Computed values

Compound & Symmetry & Case & Functional & Remark & Average volume per atom [Å3/atom] \\
\hline
TiSn3S6Se2 & #8 & - & PET-MAD-S 1.6+D3(BJ) (machine-learned potential) & - & 23.1 \\
LiAg6Cd & #123 & - & PET-OMat-S (machine-learned potential) & - & 17.9 \\
KLaPt2Sb2 & Pmm2 & -0.5% biaxial strain in the (001) plane & PBE & - & 26.9 \\
antiperovskite Sr3SnO & #221 & - & MACE-MPA-0 (machine-learned potential) & - & 27.5 \\
GeSi2O6 & #21 & 2 GPa & PBEsol & - & 14.4 \\
InGa2P3 & #146 & 3 GPa & PBE & - & 21.7 \\
PbMn2GeO6 & #99 & - & rev-vdW-DF2 & - & 11.8 \\
V2W2CN3 & #25 & +1% (001) biaxial strain & PBEsol & - & 9.5 \\
YInSi2O7 & #5 & - & PBE & - & 12.8 \\
TaSi3C2Ge2 & #8 & - & GFN1-xTB (tight binding) & doubtful: it relaxed to a cell whose proportions differ from the given one's by over 8% & 14.8 \\
AuCuF2 & #160 & 1.5 GPa & PBE & - & 13.7 \\
Pt2Co2GeSi3 & #6 & - & PBEsol & - & 13.5 \\